First-principles data

| Crystal | Space group | Case | Functional | Remark | Result |
|---|---|---|---|---|---|
| Si(100)-(2×1), with one F on each dimer atom | - | etch step (*Si)2(*SiF)SiF + H2O(g) → (*Si)2SiF(OH) + *SiHF (H2O breaking the Si-Si dimer bond), 1.18 nm² cell | transition-state theory on HSE06-D3(BJ)//r²SCAN+rVV10 with a ωB97M-V cluster correction | r2SCAN+rVV10 missed its lab check on barriers | log₁₀ of the surface reaction rate constant k (s⁻¹) from the adsorbed state at 25 °C -7.6; log₁₀ of the surface reaction rate constant k (s⁻¹) from the adsorbed state at 250 °C 0.9 |
| amorphous SiO2 with 4.1 OH per nm² | - | reaction O-H* + O-As(NMe2)2* → (O)2As(NMe2)* + HNMe2 (later ligand exchange; following O-H* + As(NMe2)3 → O-As(NMe2)2* + HNMe2; the grafted As is bonded to one O of the surface), 1.45 nm² cell | rev-vdW-DF2//r²SCAN+rVV10 | not checked against measurements; one patch of a glass that a learned potential made | energy of the separated products relative to the initial state 0.61 eV; ΔE_r to the adsorbed state, before desorption 0.28 eV; ΔE_des (gaseous product) 0.32 eV |
| free-standing (111) slab of polar orthorhombic (Pca21) Hf₀.₅Zr₀.₅O₂ with 6 cation layers | - | polar axis c, Hf and Zr in alternate planes, with 1 × (OH⁻ added on the positive face and H⁺ added on the negative face), doped with 1 Si for Hf per 45 Å² cell, dopants in the middle layers | one-shot HSE06 on r²SCAN+rVV10 orbitals and geometries | not checked against measurements; sensitive to the arrangement of H; the k-mesh can miss a band edge | ionization potential (IP) on the positive-polarization side 7.36 eV; ionization energy of the negative polar surface 6.40 eV; electron affinity of the positive polar surface 2.32 eV; electron affinity (negative polarization face) 1.35 eV; calculated E_gap (counting any surface states) 5.05 eV |
| adsorbed CH₃OH → adsorbed CH₂OH + adsorbed H on Ir(111) bearing 2.5 Me-amd ligands per nm² | - | 1.61 nm² cell, Me-amd: N,N'-dimethylacetamidinate | harmonic transition-state theory on r²SCAN+rVV10//rev-vdW-DF2 | the same calculation in rev-vdW-DF2 missed its lab check on clean surfaces' barriers | log₁₀ of the forward rate constant k_f (s⁻¹) at 200 °C 5.6; log₁₀ of the forward rate constant k_f (s⁻¹) at 300 °C 6.7; log₁₀ of the forward rate constant k_f (s⁻¹) at 400 °C 7.5; log10 of the reverse reaction rate per site in s⁻¹ at unit coverages and 300 °C 5.6; log10 of the reactive uptake coefficient at 300 °C, excluding site blocking by the layer -2.6 |
| chlorinated α-Al₂O₃(0001) bearing 5.1 nm⁻² terminal Cl and 5.1 nm⁻² bridging OH | - | reaction O-H* + SiH2Cl2 → O-SiH2Cl* + HCl (first ligand exchange), 1.37 nm² cell | HSE06-D3(BJ)//r²SCAN+rVV10 | not checked against measurements | pre-reaction adsorption energy (negative = energetically favorable) -0.35 eV; reaction energy after byproduct desorption, relative to the separated reactants 1.61 eV; reaction energy from separated reactants to separated products at the most favorable site found 0.67 eV; ΔE (separated reactants → adsorbed products, before desorption) 1.38 eV; ΔE_des (gaseous product) 0.23 eV |
| O vacancy with added NH near the interface of amorphous Al2O3 on ZnO(11-20) | - | 0.5 Å into the amorphous Al2O3 from interface 1 | r2SCAN meta-GGA | one site in one model; a metastable level in HSE06; the glass itself may hold the carrier; the passivant doesn't stay bonded at the defect; its depth differs with its charge; the same calculation in HSE06 missed its lab check | E_t − E_v (+2/+1), ZnO 0.53 eV |
| rutile SnO₂ | No. 136 | zinc substituting for tin complexed with antimony substituting for tin, charge 0, spin 1/2, about Cs symmetry, nucleus: Sn with 6 O at 2.02 to 2.10 Å, 4.8 Å from the atom with the most spin, mean of 2 alike | DD-PBE0 on HSE06 geometries | - | atomic spin population (Voronoi partitioning) 0.000 electrons |
| amorphous HfO2 with 6.7 OH per nm² | - | C atom (in C12H33HfN4; bonded to 3 H and N; one of 4 alike) of reacted Hf(NEtMe)4 (turned into C12H33HfN4 (with H from the slab, on O)), coverage 0.42 per nm² | r²SCAN ΔSCF on r²SCAN+rVV10 geometries | not checked against measurements; one small patch, and a learned potential made the glass; other products may be lower | core-level C 1s binding-energy shift relative to C bonded to 3 H and N in gaseous Hf(NEtMe)4, a mean over 4 such atoms -1.19 eV; initial-state C 1s binding energy shift vs. C bonded to 3 H and N in gas-phase Hf(NEtMe)4, mean of 4 such atoms -0.34 eV; C 1s CLS final-state contribution (ref. C bonded to 3 H and N, gaseous Hf(NEtMe)4, mean over 4 such atoms) -0.85 eV |